{"compound": "wurtzite AlN", "space_group": "P63mc", "system": "Ca on Al's site next to O on N's site, in its lowest form at each charge", "method": "hybrid DFT (HSE06)", "remark": "not checked against measurements", "(+1/0) charge transition level above the VBM at -1.5% hydrostatic volume change [eV]": 0.520, "(+1/0) charge transition level above the VBM at +1.5% hydrostatic volume change [eV]": 0.524, "defect level E(+1/0) − Ev, (001) biaxial strain of -2% [eV]": 0.719, "defect level E(+1/0) − Ev, (001) biaxial strain of +2% [eV]": 0.325, "(+1/0) charge transition level above the VBM at -1% strain under uniaxial stress along [100], most favorable defect orientation [eV]": 0.562, "(+1/0) charge transition level above the VBM at +1% strain under uniaxial stress along [100], most favorable defect orientation [eV]": 0.485}